- unsupported 8-cation-layer (011) slab cleaved from ferroelectric o-ZrO2 (Pca21), c-axis polarization, NH-for-O substitution on both sides of the slab (3 per side, cell area 38 Å²): r2SCAN+rVV10 (remark: not checked against measurements; it may have no barrier to the lower form; only metastable) layer-averaged cation Bader charge (cation layer 7, numbered from the positive face of the polarisation) 2.61 e, layer-averaged cation Bader charge (cation layer 8, numbered from the positive face of the polarisation) 2.53 e
- unsupported 8-cation-layer (011) slab cleaved from ferroelectric o-Hf0.5Zr0.5O2 (Pca21), polar axis c, Hf and Zr in alternate planes, at +3% biaxial strain, bare, faces named by its polarization as cut: r2SCAN+rVV10 (remark: not checked against measurements; the film left that phase as it relaxed, and what it became depends on the search) layer-averaged cation Bader charge (cation layer 7, numbered from the positive face of the polarisation) 2.63 e, layer-averaged cation Bader charge (cation layer 8, numbered from the positive face of the polarisation) 2.61 e
- unsupported 8-cation-layer (011) slab cleaved from ferroelectric o-HfO2 (Pca21), c as the polar axis, biaxial strain of -1.5%, OH⁻/H⁺ adsorbed on the positive/negative polar surfaces, 1 each per 36 Å²: r2SCAN+rVV10 (remark: not checked against measurements) layer-averaged cation Bader charge (cation layer 7, numbered from the positive face of the polarisation) 2.67 e, layer-averaged cation Bader charge (cation layer 8, numbered from the positive face of the polarisation) 2.61 e
- freestanding AlN thin film with (11-20) orientation and 16 cation layers derived from the wurtzite structure (P63mc), without adsorbed species: r2SCAN+rVV10 (remark: not checked against measurements) average cation Bader charge in cation layer 7 from the surface (averaged over both surfaces) 2.42 e, average cation Bader charge in cation layer 8 from the surface (averaged over both surfaces) 2.42 e